{"formula": "MoO₂F₂* → MoO₂F* + F* on Mo(110) precovered with 7.1 CH₃/nm²", "case": "1.12 nm² cell", "xc": "harmonic transition-state theory on r2SCAN+rVV10//rev-vdW-DF2", "remark": "the same calculation in rev-vdW-DF2 missed its lab check on clean surfaces' barriers; the barrier may be too high, as the path starts above the reactants' lowest state; the saddle has no imaginary mode on a rigid slab; may be too fast, as any rise to the separated fragments isn't counted", "log10 k_fwd (s⁻¹) at 200 °C": 3.4, "log10 k_fwd (s⁻¹) at 300 °C": 5.1, "log10 k_fwd (s⁻¹) at 400 °C": 6.3, "base-10 logarithm of the reaction probability per incident gas molecule at 300 °C, if not blocked by the layer": 0.0}
{"formula": "the reaction CO* → C* + O* on Ir(111) precovered with 7.8 CO per nm²", "case": "1.03 nm² cell", "xc": "harmonic transition-state theory on r2SCAN+rVV10//rev-vdW-DF2", "remark": "the same calculation in rev-vdW-DF2 missed its lab check on clean surfaces' barriers; the layer rearranges into a higher form than its reference, and a lower one may exist", "log10 k_fwd (s⁻¹) at 200 °C": -23.7, "log10 k_fwd (s⁻¹) at 300 °C": -17.4, "log10 k_fwd (s⁻¹) at 400 °C": -13.0, "log10(k_rev/s⁻¹) at 300 °C, per site at unit coverages": -4.9, "base-10 logarithm of the reaction probability per incident gas molecule at 300 °C, if not blocked by the layer": -17.5}